DFT results

Crystal & Symmetry & Case & lab value & Functional & Remark & Result \\
\hline
CoPtNi2Al4 & P4mm & (110) surface, 4.1 Å film & - & r2SCAN meta-GGA & - & maximum spin magnetic moment on a single atom 1.742 μB \\
Ti$_{3}$VO$_{8}$ & No. 10 & - & - & r2SCAN meta-GGA & - & maximum spin magnetic moment on a single atom 0.873 μB \\
Na$_{2}$MgIrO$_{4}$ & No. 10 & - & - & HSE06 hybrid DFT & - & maximum spin magnetic moment on a single atom 0.587 μB \\
NiTaO$_{4}$ & No. 109 & - & - & r2SCAN meta-GGA & - & maximum spin magnetic moment on a single atom 0.990 μB \\
LaCrSe3 & Pnma & (010) surface, 5.9 Å film & - & SOGGA & - & maximum spin magnetic moment on a single atom 2.930 μB \\
SmOF & No. 62 & - & - & r2SCAN+SOC & - & maximum spin magnetic moment on a single atom 4.788 μB; largest orbital moment magnitude on any atom 0.612 μB \\
RbVBr3 & P63/mmc & - & ordered moment 1.53 μB (for V, neutron diffraction) & TPSS & - & maximum spin magnetic moment on a single atom 2.594 μB \\
AgP2VS6 & - & sheet & - & DFT-LDA & not the ground state & maximum spin magnetic moment on a single atom 1.766 μB \\
MgLa$_{2}$CoO$_{6}$ & No. 148 & - & - & PBEsol+SOC & - & maximum spin magnetic moment on a single atom 0.745 μB; largest orbital moment magnitude on any atom 0.083 μB \\
delafossite AgInO$_{2}$ & No. 166 & chromium dopant on a silver site, with 14.3% chromium & - & r2SCAN meta-GGA & doubtful: differences from other cells or methods may come from unequal k-meshes, smearings or other settings & maximum spin magnetic moment on a single atom 3.436 μB \\
Sc2MnNiO6 & P21/c & - & - & r2SCAN meta-GGA & not the ground state & maximum spin magnetic moment on a single atom 2.695 μB \\
Ba$_{3}$As$_{2}$O$_{8}$ & No. 166 & phosphorus dopant on an oxygen site (2-fold site), 1 out of 16 & - & DFT (PBEsol) & doubtful: differences from other cells or methods may come from unequal k-meshes, smearings or other settings & maximum spin magnetic moment on a single atom 0.334 μB \\
CsCrSe$_{2}$ & No. 166 & (11$\bar{2}$0)-oriented surface, 9.6 Å thick & - & DFT (PBEsol) & - & maximum spin magnetic moment on a single atom 3.045 μB \\
TmVO$_{4}$ & No. 141 & - & - & GAM & - & maximum spin magnetic moment on a single atom 1.661 μB \\
TiMnPtAl & No. 216 & (110)-oriented surface, 8.5 Å thick & - & TASK & doubtful & maximum spin magnetic moment on a single atom 4.391 μB \\
CoNiZnGe & No. 216 & (110)-oriented surface, 6.0 Å thick & - & DFT (PBEsol) & - & maximum spin magnetic moment on a single atom 0.214 μB \\